DFT results

[r²SCAN+rVV10] AgLaSrTe2Se [Cmcm, orthorhombic]: upper limit of the phonon spectrum = 177 cm⁻¹, highest zone-centre LO frequency = 177 cm⁻¹, first moment of the normalized phonon density of states = 100 cm⁻¹, first-moment Debye temperature = 192 K, largest gap in the vibrational density of states (VDOS) = 0 cm⁻¹, ZPE = 18.6 meV atom⁻¹
[r²SCAN+U] GaInCoO4 [Imma, orthorhombic]: upper limit of the phonon spectrum = 687 cm⁻¹, first moment of the normalized phonon density of states = 345 cm⁻¹, first-moment Debye temperature = 662 K, largest gap in the vibrational density of states (VDOS) = 17 cm⁻¹, ZPE = 64.2 meV atom⁻¹, specific heat at constant volume at 298 K = 0.442 J/(g K)